{"compound": "NaLiFe4O6", "space_group": "P-3m1", "method": "r2SCAN meta-GGA", "DOS near EF (about ±0.4 eV) [states/eV per atom]": 0.388, "spin polarization near EF [%]": -100, "largest on-site spin moment [Bohr magnetons]": 3.867}
{"compound": "TiTaCoAl", "space_group": "Pmmm", "system": "+1.12% shear strain between [001] and [100]", "method": "DFT (PBE)", "DOS near EF (about ±0.2 eV) [states/eV per atom]": 1.045, "avg. Fermi velocity vF [10⁵ m/s]": 3.391, "E_strained − E_unstrained [meV atom⁻¹]": 0.290, "shear stress σs [GPa]": 0.563}
{"compound": "ordered Ta0.5Nb0.5Co2", "space_group": "F-43m", "system": "uniaxial [001] strain of +2%", "method": "SCAN", "calculated energy gap [eV]": 0.00}
{"compound": "TiTaAl6", "space_group": "C2/m", "method": "SCAN", "remark": "doubtful: it includes the strain energy of another functional's geometry", "formation enthalpy [eV per atom]": -0.38}
{"compound": "Mg2ZnO3", "space_group": "C2/m", "system": "(010) plane strained biaxially by -2%", "method": "DFT (PBE)", "electron effective mass [m_0]": 0.30}
{"compound": "TaNbN2", "space_group": "P-6", "system": "-1.5% uniaxial strain along [0001]", "method": "PET-OMAD-S (machine-learned potential)", "volume [Å³ per atom]": 11.2}
{"compound": "Ti3Ta5C4", "space_group": "P3m1", "system": "(0001) plane strained biaxially by -2%", "method": "DFT (PBE)", "calculated energy gap [eV]": 0.00}
{"compound": "Fe2RhCo", "space_group": "Cmmm", "system": "+1.5% biaxial strain in the (100) plane, other dimensions held", "method": "PW91", "magnetic moment [μ_B/atom]": 2.12}
{"compound": "Ba2Zr2Ti3O12", "space_group": "R-3", "system": "uniaxial [11-20] strain of +3%", "method": "DFT (PBEsol)", "unit cell dimension c [Å]": 28.15, "crystal density [g/cc]": 5.454, "average nearest-neighbor distance ⟨dNN⟩ [Å]": 1.999, "shortest O–X distance (X in the first shell) [Å]": 1.855, "largest O–ligand distance in the first coordination shell [Å]": 2.221, "mean ε_trans [%]": -0.933}
{"compound": "Sn2PI", "space_group": "Pmc21", "system": "-1.5% biaxial strain in the (100) plane", "method": "DFT-LDA", "remark": "doubtful: it includes the strain energy of another functional's geometry", "E_strained − E_unstrained [meV atom⁻¹]": -2.673}
{"compound": "Sn3ZnO4", "space_group": "P-1", "method": "r2SCAN+D3(BJ)-ATM", "formation enthalpy [eV per atom]": -1.34}
{"compound": "Sn3S2Te", "space_group": "P-3m1", "method": "PET-MAD-S 1.6 (machine-learned potential)", "volume [Å³ per atom]": 27.1}